PBEsol on HSE06 geometries predicts that the F(O)–N(O) pair in anatase (O₂Ti) (charge +1, spin 1/2, about Cs symmetry, nucleus: Ti with 4 O at 1.85 to 1.93 Å, 1 N at 2.00 Å and 1 F at 2.26 Å, 2.0 Å from the atom with the most spin) (remark: this charge is never the stable one) has an isotropic ⁴⁷Ti hyperfine coupling a of 3.76 MHz, an axial ⁴⁷Ti hyperfine coupling b (A∥ = a + 2b) of 0.24 MHz, a quadrupole coupling eQVzz/h of ⁴⁷Ti of 34.9 MHz and a net spin on the atom (in its Voronoi cell) of -0.018 electrons.